[PBE+D3(BJ)] MgI2 in #123: crystallographic density Dx = 3.258 g/cm³, average nearest-neighbor distance = 2.780 Å, unit-cell parameter a = 5.559 Å, average nearest-neighbor distance at the 4-coordinate Mg site = 2.780 Å; vs experiment: MgI2 (P-3m1): density = 4.43 g/cm³ (298 K)
[DFT (PBEsol)] MgZn2PSb in P4mm: density of states N(E) averaged over approximately EF ± 0.2 eV = 0.295 states/eV per atom
[DFT (PBE)] CrCl3, sheet, on the lattice of CrBr3: ionization potential = 6.71 eV
[PET-OMat-S (machine-learned potential)] Pb3Ge2Se5 in R-3m: V/N = 27.0 A^3/atom
[PET-OMat-S (machine-learned potential)] GaFeMo in #107: modulus of rigidity (Hill average) = 90.71 GPa, polycrystalline Young's modulus (Hill) = 233.4 GPa, elastic modulus C11 = 287.7 GPa, elastic modulus C12 = 116.3 GPa, elastic modulus C13 = 146.9 GPa, elastic modulus C33 = 245.0 GPa
[DFT (PBEsol)] SiGe in Iba2, +3.6% biaxial strain in the (001) plane, other dimensions held: average nearest-neighbor distance = 2.418 Å, d_min(Si–first shell) = 2.418 Å, maximum first-shell bond length around silicon = 2.497 Å
[PET-OMat-S (machine-learned potential)] Zn7HgSeTe7 in #6, -1% uniaxial deformation along [001]: V/N = 29.5 A^3/atom
[r2SCAN meta-GGA] LaHO2 in #11, -4.5% isotropic strain within the (001) plane: theoretical Eg^dir = 4.704 eV
[DFT (PBEsol)] monoclinic HfO2 in #14 (remark: doubtful): directional harmonic mean hole mass ⟨1/mh*⟩⁻¹ = 2.614 m₀
[GW (G₀W₀@PBE)] Bi2Te3 in #166: theoretical Eg = 0.48 eV; vs experiment: band gap = 0.15 eV (0 K)
[DFT (PBEsol)] YNbB4 in Pmmm: V/N = 10.2 A^3/atom
[PBE+U] TiVAgO4 in #63: unit-cell parameter a = 5.684 Å, cell parameter along the b axis = 9.544 Å, lattice parameter c = 6.315 Å